Computed values

| Formula | Space group | Method | Remark | Result |
|---|---|---|---|---|
| MgFe₂Cr₃O₈ | No. 8 | r2SCAN+U | - | dE_g/dP -10.4 meV/GPa; calculated band gap volume deformation potential 1.94 eV; calculated rate of change of the minimum vertical gap with the natural logarithm of volume 1.69 eV; normalized volume derivative of the magnetic moment, (V/M)(dM/dV) 0.17; bulk modulus −V(∂P/∂V) 186 GPa |
| AgScW₂O₈ | No. 15 | r2SCAN | - | dE_g/dP -34.5 meV/GPa; calculated band gap volume deformation potential 4.36 eV; calculated rate of change of the minimum vertical gap with the natural logarithm of volume 3.96 eV; bulk modulus −V(∂P/∂V) 126 GPa |
| SrAg2RuF8 | P2/m | r2SCAN | - | dE_g/dP -29.9 meV/GPa; calculated band gap volume deformation potential 1.27 eV; calculated rate of change of the minimum vertical gap with the natural logarithm of volume 1.22 eV; normalized volume derivative of the magnetic moment, (V/M)(dM/dV) 0.24; bulk modulus −V(∂P/∂V) 42.7 GPa |
| CsLi(NH₂)₂ | No. 180 | r2SCAN | - | dE_g/dP 176 meV/GPa; calculated band gap volume deformation potential -3.52 eV; calculated rate of change of the minimum vertical gap with the natural logarithm of volume -3.71 eV; bulk modulus −V(∂P/∂V) 20.0 GPa |
| PdSnSe3 | C2/m | r2SCAN+rVV10 | - | dE_g/dP -131 meV/GPa; calculated band gap volume deformation potential 3.06 eV; bulk modulus −V(∂P/∂V) 23.4 GPa |
| BaCr(BO₃)₂ | No. 2 | r2SCAN+U | - | dE_g/dP -13.5 meV/GPa; calculated band gap volume deformation potential 1.16 eV; calculated rate of change of the minimum vertical gap with the natural logarithm of volume 0.27 eV; normalized volume derivative of the magnetic moment, (V/M)(dM/dV) 0.58; bulk modulus −V(∂P/∂V) 85.6 GPa |
| C₇H₆AgF₃N₂O₂ | No. 2 | r2SCAN+rVV10 | - | dE_g/dP -51.0 meV/GPa; calculated band gap volume deformation potential 1.01 eV; calculated rate of change of the minimum vertical gap with the natural logarithm of volume 0.55 eV; bulk modulus −V(∂P/∂V) 19.8 GPa |
| Na₂(SH)I | No. 11 | r2SCAN | - | dE_g/dP 163 meV/GPa; calculated band gap volume deformation potential -3.27 eV; calculated rate of change of the minimum vertical gap with the natural logarithm of volume -3.27 eV; bulk modulus −V(∂P/∂V) 20.0 GPa |
| Sr2LuNbO6 | P21/c | r2SCAN | - | dE_g/dP -2.8 meV/GPa; calculated band gap volume deformation potential 0.43 eV; calculated rate of change of the minimum vertical gap with the natural logarithm of volume 0.43 eV; bulk modulus −V(∂P/∂V) 154 GPa |
| C₉H₆CoN₆O₂ | No. 12 | r2SCAN+rVV10 | - | dE_g/dP -3.3 meV/GPa; calculated band gap volume deformation potential 0.05 eV; calculated rate of change of the minimum vertical gap with the natural logarithm of volume 0.19 eV; normalized volume derivative of the magnetic moment, (V/M)(dM/dV) 0.05; bulk modulus −V(∂P/∂V) 15.1 GPa |
| Er₂O₂Se | No. 164 | r2SCAN | 4f levels left out | dE_g/dP 11.9 meV/GPa; calculated band gap volume deformation potential -1.51 eV; calculated rate of change of the minimum vertical gap with the natural logarithm of volume -3.27 eV; bulk modulus −V(∂P/∂V) 127 GPa |
| Fe₂(SeO₃)₃ | No. 176 | r2SCAN+U | - | dE_g/dP 19.9 meV/GPa; calculated band gap volume deformation potential -0.58 eV; calculated rate of change of the minimum vertical gap with the natural logarithm of volume -0.12 eV; normalized volume derivative of the magnetic moment, (V/M)(dM/dV) 0.00; bulk modulus −V(∂P/∂V) 29.2 GPa |
| enargite Cu₃AsS₄ | - | r2SCAN | - | dE_g/dP 39.6 meV/GPa; calculated band gap volume deformation potential -3.22 eV; calculated rate of change of the minimum vertical gap with the natural logarithm of volume -3.22 eV; bulk modulus −V(∂P/∂V) 81.3 GPa |
| GaCrAsO₆ | No. 102 | r2SCAN+U | - | dE_g/dP 7.7 meV/GPa; calculated band gap volume deformation potential -1.85 eV; calculated rate of change of the minimum vertical gap with the natural logarithm of volume -1.95 eV; normalized volume derivative of the magnetic moment, (V/M)(dM/dV) 0.69; bulk modulus −V(∂P/∂V) 240 GPa |
| C₁₀H₁₁NO₈Zn | No. 4 | r2SCAN+rVV10 | - | dE_g/dP -93.6 meV/GPa; calculated band gap volume deformation potential 2.71 eV; calculated rate of change of the minimum vertical gap with the natural logarithm of volume 2.66 eV; bulk modulus −V(∂P/∂V) 28.9 GPa |
| Sr₂Pb | No. 62 | r2SCAN | - | dE_g/dP 74.3 meV/GPa; calculated band gap volume deformation potential -1.82 eV; calculated rate of change of the minimum vertical gap with the natural logarithm of volume -1.82 eV; bulk modulus −V(∂P/∂V) 24.5 GPa |